First-principles data

At the r2SCAN with HSE06 band edges level, a beryllium-on-cerium substitution in ceria (CeO₂) (Fm3̄m) (remark: r2SCAN misplaces the host's 4f levels; the host's gap may be too narrow; the carriers probably lie mostly on the host's atoms) shows a transition level (+2/-2) above Ev of 1.62 eV and a transition level (+2/-2) below Ec of 2.01 eV.
According to HISS, Pd on C's site in C (Fd-3m) (net spin 0 μB at charge +2 and 1 μB at charge +1) (remark: this method missed its lab check) has a double donor level (+2/+1) above Ev of 1.11 eV and a double donor level (+2/+1) below Ec of 4.91 eV.